DFT results

At the r2SCAN level, the (110) surface of Y2MnRh5B2 (P4/mbm) shows a WF of 3.7 eV.
At the r2SCAN level, the (111) orthorhombic Ni<sub>2</sub>CoB<sub>3</sub> surface (#63) shows a WF of 5.3 eV.
At the r2SCAN level, the (10-4) monoclinic Ir<sub>2</sub>Sc<sub>6</sub>O surface (#14) shows a WF of 3.4 eV.
According to r2SCAN, the (10-11) trigonal Nb<sub>10</sub>Ge<sub>7</sub> surface (#162) has a WF of 3.9 eV.
At the r2SCAN level, the (01-15) rhombohedral Ta<sub>2</sub>HfC<sub>2</sub> surface (#166) shows a WF of 4.1 eV.
According to r2SCAN, the (101) tetragonal IrRuFeGe surface (#129) has a WF of 4.8 eV.
According to PBEsol, the (111) orthorhombic HfSi surface (#63) has a WF of 4.3 eV.
At the r2SCAN level, the (0001) trigonal Au<sub>2</sub>Ta<sub>3</sub>C<sub>2</sub> surface (#164) shows a WF of 4.1 eV.
According to PBEsol, the (100) monoclinic Ru<sub>2</sub>Tm<sub>3</sub>La<sub>2</sub> surface (#15) has a WF of 2.9 eV.
According to r2SCAN, the (01-11) surface of Na2Ag3MgTe4 (P-3m1) has a WF of 4.8 eV.
At the r2SCAN+D4 level, the (0001) rhombohedral Bi<sub>10</sub>Se<sub>3</sub> surface (#166) shows a WF of 4.1 eV.
According to r2SCAN, the (110) cubic Mo<sub>3</sub>Sc surface (#225) has a WF of 4.2 eV.
At the r2SCAN level, the (010) orthorhombic GaNi<sub>4</sub>P surface (#26) (no spin) shows a WF of 4.5 eV.
According to r2SCAN, the (301) surface of YPd2Si (Pnma) has a WF of 4.0 eV.
At the r2SCAN+rVV10 level, the (015) surface of Ni2CrTh4N7 (Immm) shows a WF of 3.3 eV.
At the r2SCAN level, the (100) B20 CoSi surface (#198) (no spin) shows a WF of 4.6 eV. Experimentally, CoSi (P213) has a work function of 4.87 eV (polycrystal).
At the r2SCAN level, the (010) orthorhombic HfGeSi surface (#63) shows a WF of 4.2 eV.
According to r2SCAN+rVV10, the (101) orthorhombic Li<sub>3</sub>B<sub>2</sub>N<sub>2</sub> surface (#71) has a WF of 2.7 eV.
According to r2SCAN+rVV10, the (011) surface of Ba2Ga (Pnma) has a WF of 2.2 eV.
At the r2SCAN level, the (331) Heusler AlPt<sub>2</sub>Sc surface shows a WF of 4.2 eV.
At the r2SCAN+rVV10 level, the (10-10) hexagonal Ni<sub>3</sub>Ce surface (#194) (no spin) shows a WF of 3.0 eV.
At the r2SCAN level, the (20-3) monoclinic Al<sub>7</sub>Pt<sub>4</sub>Y<sub>3</sub> surface (#12) shows a WF of 3.5 eV.
According to r2SCAN, the (116) tetragonal Al<sub>2</sub>Pt<sub>5</sub>Hf surface (#139) has a WF of 4.8 eV.
According to r2SCAN+rVV10, the (001) tetragonal AlZnPt<sub>2</sub> surface (#123) has a WF of 4.2 eV.